Simulation summary

crystal, case, functional, remark, Arrhenius activation energy of molecular desorption (250 °C) [eV], log10 of the rate constant of molecular desorption in s⁻¹ (150 °C), log10 of the rate constant of molecular desorption in s⁻¹ (250 °C)
a-SiO₂ with an OH site density of 4.1 sites/nm², "trichloro(cyclopentadienyl)hafnium adsorbed, 1.45 nm² of surface per supercell", transition-state theory on rev-vdW-DF2//r²SCAN+rVV10, not checked against measurements; one patch of a glass that a learned potential made; the slab has a lower form, 0.73, 10.3, 12.0